rhombohedral Cs3Tl3PbBr8 (R-3m, no. 166) by r2SCAN+rVV10 -> ΔH_f -1.37 eV/atom
monoclinic Nb6Ru5Pt (C2/m, no. 12) by r2SCAN -> ΔH_f -0.31 eV/atom